{"formula": "Co2 Pt1", "sg": "Pnma", "case": "(100) slab, film thickness 5.1 Å", "xc": "r2SCAN", "mean nearest-neighbour (NN) spacing [Å]": 2.406, "film thickness t from the outermost nuclear positions [Å]": 3.947, "shortest interatomic distance [Å]": 2.346}
{"formula": "ScAsS", "sg": "P4/nmm", "case": "(100) surface, 5.5 Å film", "xc": "r2SCAN", "mean nearest-neighbour (NN) spacing [Å]": 2.535, "film thickness t from the outermost nuclear positions [Å]": 3.852, "shortest interatomic distance [Å]": 2.457}